Simulation summary

one W atom on free-standing monolayer 1H-WSe2 with one Se vacancy in the upper face was studied in RPBE on r²SCAN+rVV10 geometries (remark: the same calculation in r2SCAN+rVV10 missed its lab check), where its E_ads at the most favorable site, referenced to the isolated atom, positive for binding equals 4.00 eV, its relative energy of the permeation transition state (reference: isolated atom) equals -0.36 eV, its energy of the most strongly bound site measured from the adatom state on the pristine sheet equals -3.41 eV and its energy change from an adatom on the pristine sheet to the transition state for crossing the sheet equals 0.23 eV.
Within harmonic transition-state theory on r²SCAN+rVV10//rev-vdW-DF2, the splitting of adsorbed O₂ into 2 adsorbed oxygen atoms on the rhodium (111) surface carrying 1.3 cyclopentadienyl groups per square nanometer (slab area 1.57 × 10⁻¹⁴ cm² per cell) (remark: the same calculation in rev-vdW-DF2 missed its lab check on clean surfaces' barriers; any barrier to entering the layer is left out; the slab's lower magnetic state isn't used) is found to have a log10 of the unblocked reaction probability per gas-surface encounter at 300 °C (no blocking by the layer) of 0.0.
polar orthorhombic (Pca21) ZrO2 with Pb on 3.12% of the cation sites and compensating vacancies on 1.56% of the O sites (stress-free, one quasi-random Zr31PbO63 cell, single domain, axis 1 the long one and 3 along the polarization as counted from fluorite) was studied in LDA (remark: not checked against measurements), where its piezoelectric charge constant d33 equals -3.4 pm/V, its piezoelectric charge constant d31 equals -0.6 pm/V, its piezoelectric charge constant d32 equals -3.8 pm/V, its piezoelectric charge constant d15 equals -1.9 pm/V, its piezoelectric charge constant d24 equals 9.0 pm/V and its thin-film piezoelectric coefficient d33,f along c, substrate-clamped equals -4.89 pm/V.
Within HSE06 on r²SCAN+rVV10 geometries, polar orthorhombic (Pca2_1) Hf₀.₅Zr₀.₅O₂, Y on 12.5% of cation sites, Ce on 6.25% of cation sites, compensating O vacancies on 3.12% of O sites (fully relaxed Hf₁₃Zr₁₃Y₄Ce₂O₆₂ supercell, one special quasi-random structure) (remark: not checked against measurements; the polar phase is strongly distorted; a more distorted form of the stress-free polar phase is lower) is found to have a theoretical band gap (counting any defect levels) of 3.91 eV.